- cubic Li<sub>2</sub>S: r2SCAN E<sub>f</sub> -1.54 eV atom⁻¹ [experiment: formation enthalpy = -441.4 kJ/mol, or -1.525 eV/atom (298.15 K)]
- HgGeF<sub>6</sub> [R-3], In<sub>Hg</sub>, 1 of 4 replaced: PET-OMat-S (machine-learned potential) substitution energy -2.89 eV
- VCrIrSi [F-43m], (110) surface, 4.1 Å thick film: PBEsol (remark: doubtful) average nearest-neighbour interatomic distance 2.417 angstrom, vertical distance between the film's topmost and bottommost nuclei 2.257 angstrom, shortest interatomic distance 2.356 angstrom
- Sb<sub>2</sub>Ge<sub>2</sub>O<sub>7</sub> [C2/m]: HSE06 V/N 13.8 A^3/atom
- CuInSn<sub>2</sub> [P4/mmm]: r2SCAN cell parameter a 3.215 angstrom, c lattice constant 8.811 angstrom, ρ<sub>calc</sub> 7.583 g cm⁻³, average nearest-neighbour interatomic distance 2.951 angstrom, shortest interatomic distance 2.863 angstrom
- In<sub>3</sub>GaAs<sub>4</sub> [Pm], S<sub>As</sub> (site 4 of 4), 1 of 16 replaced: HSE06 (remark: doubtful: it includes the strain energy of another functional's geometry) substitution energy 0.38 eV
- V<sub>2</sub>Cl<sub>3</sub>Br<sub>3</sub> [P-62m]: LDA near-Fermi-level density of states (DOS, window half-width ≈ 0.4 eV) 0.668 states/eV per atom, spin polarization ratio near the Fermi energy 73.89 %, maximum local spin moment 1.737 Bohr magnetons
- W<sub>3</sub>MoCr<sub>2</sub> [P4/mmm], (110) surface, 8.6 Å thick film: PBEsol surface energy 3.37 J m⁻²